First-principles data

amorphous phase of As2Se3, one CO2 molecule, at rest in the lowest-energy site of one cell, centered 2.54 Å from the nearest atom of the pristine glass, shortest contact O–As 2.93 Å / r²SCAN+rVV10 (remark: a learned potential made the glass) / Bader charge of the molecule -0.10 e / longest bond length in the molecule 1.169 Å / largest displacement of an atom of the glass 0.72 Å / strain energy of the glass 0.11 eV
hydrolysis of the Si–O bond in the SiO2 cluster model Si(OSiH3)(OH)2-OSiH3 by H2O in aqueous solution, no additional explicit waters, 1 M etchant, associative pathway / LC-ωPBE-D3(BJ)/SMD//B3LYP-D4 (remark: this method missed its lab check; the change with temperature is unreliable) / log10 of the Eyring rate per bond in s⁻¹ (80 °C, in pure water) -9.4 / log10 of the Eyring rate per bond in s⁻¹ (160 °C, in pure water) -6.3
amorphous oxide of In and Ga in the atomic ratio 1:5, Ga atom (neighbours O at 1.83, 1.97, 1.99, 2.00, 2.08 and 2.26 Å; nearest metal Ga at 2.83 Å; 2.69 Å from the defect) at interstitial H (charge +1; as a hydroxyl; nearest metals Ga at 2.4 Å, Ga at 2.6 Å, Ga at 2.7 Å, In at 2.8 Å and In at 2.9 Å) / r²SCAN (remark: not checked against measurements; a learned potential made the glass; without the cell's charged background, about 0.2 eV higher per unit of positive charge; with the core hole its sign may differ) / initial-state Ga 1s binding-energy shift (relative to its element's mean in the defect-free film) -0.01 eV / initial-state Ga 1s binding-energy shift (relative to the same atom without the defect) 0.26 eV
Al(C2H5)3 on Al3Sc(111) (Al/Sc termination) precovered by N,N′-dimethylacetamidinate at 2.5 per nm², 2.03 nm² cell, Me-amd: N,N'-dimethylacetamidinate / optB88-vdW//rev-vdW-DF2 (remark: the same calculation in rev-vdW-DF2 missed its lab check on clean surfaces; the layer rearranges into a higher form than its reference, and a lower one may exist) / adsorption energy (negative if bound) -1.10 eV
otherwise clean GaP(110), reaction CH3* + H* → CH4(g) (recombinative desorption) at two bonded surface atoms (Ga-CH3 and P-H), slab area 1.25 nm² per cell / r²SCAN+rVV10 / zero-point correction to the activation barrier -0.08 eV / zero-point correction to the reaction energy (to the separated products) 0.02 eV
(NH2 + H)/Si(100)-(2×1) (one pair per dimer, all NH2 on one side of the row), Xe atom (no bond to the surface) of reacted XeF2 (split into Xe (with no bond to the surface) and 2 × F (on Si)), adsorbed at an areal density of 0.85/nm² / HSE06 ΔSCF on r²SCAN+rVV10 geometries (remark: its lab check passed, but had no case like this; other products may be lower) / core-level Xe 3d5/2 binding energy (from the vacuum level of the adsorbate-free surface, calibrated to one measured line) 675.10 eV
gaseous Ru(MeCp)2, name: bis(methylcyclopentadienyl)ruthenium / binary-encounter-Bethe (BEB) theory on Hartree-Fock orbitals with an ωB97M-V threshold (remark: not checked against measurements) / electron-impact ionization rate coefficient (Maxwellian electrons, kT = 2 eV) 2e-15 m³/s
Mo/o-Hf0.5Zr0.5O2/Mo stack in short circuit ((001)-oriented Pca2_1 film, (110)-oriented metal), 8 cation monolayers, chemically ordered alloy, epitaxially strained bcc Mo, ideal abrupt monodomain, nonpolar reference cubic fluorite, Ta substituted for the electrode metal in the plane next to the film at the top interface, P pointing toward the bottom, away from the top interface / PBEsol on r²SCAN+rVV10 geometries (remark: not checked against measurements) / shift of the top interface's electron barrier from the unmodified interface's -0.23 eV
4-atom Re cluster on the bare GaN(10-10) surface, lowest-energy geometry found, no chemical reaction with the support / r²SCAN+rVV10 (remark: this method missed its lab check) / energy per atom relative to the bulk metal 2.89 eV / binding energy per atom against free atoms (positive if bound) 5.07 eV
monoclinic HfO2 in P21/c, C on O's site next to Y on Hf's site, charge 0, spin 1/2, on the O site with 3 Hf at a mean 2.08 Å, about C1 symmetry, nucleus: O with 3 Hf at 2.06 to 2.09 Å, 2.76 Å from the atom with the most spin / r²SCAN on HSE06 geometries (remark: in a test radical the isotropic part was over 25% off the all-electron value) / isotropic ¹⁷O hyperfine coupling a -14.4 MHz / axial ¹⁷O hyperfine coupling b (A∥ = a + 2b) -4.89 MHz
the aqueous equilibrium [Cu(H2O)6]²⁺ + C4H5NO4²⁻ ⇌ [Cu(C4H5NO4)(H2O)2] + 4 H2O, ligand, in any protonation state: L-aspartate / PBE0-D3(BJ)/SMD//B3LYP-D4 with no outer waters (remark: the same calculation in ωB97M-V/SMD missed its lab check; the method's mean absolute error on like measurements is 10.0 log units) / log10 of the binding constant at 25 °C 23.1
C migration along the fcc Ir Σ11 (113)[1-10] symmetric tilt GB / GGA-PBEsol (remark: the same calculation in r2SCAN missed its lab check) / segregation energy from its most stable site in bulk Ir (negative if bound) -0.66 eV
cubic GaSb, copper replacing gallium, net charge -2 e / GGA-PBEsol / distance from Cu to Sb (the 4 nearest Sb) 2.50 Å
interstitial-type H defect near the interface of an orthorhombic HfO2(100) layer on non-crystalline SiO2, 4.0 Å into the orthorhombic HfO2 from interface 2, bonded to 1 O at charge +1, bonded to 3 Hf at charge -2, Fermi level at the VBM of orthorhombic HfO2, against H2 molecules / r²SCAN (remark: one site in one model; the H stays a proton, with its electrons on the stack's own atoms; not checked against measurements) / formation energy (charge 0) 2.50 eV
W in Im-3m, (211) surface, unreconstructed / GGA-PBEsol (remark: not checked against measurements) / work function 4.4 eV [experimental value: work function = 4.5 eV ((211) face, photoelectric)]
AlH3I* → AlH2I* + H* on the Al-terminated D0₂₃ ZrAl3(110) surface / r²SCAN+rVV10//rev-vdW-DF2 (remark: the same calculation in rev-vdW-DF2 missed its lab check) / activation barrier from the adsorbed reactant 0.10 eV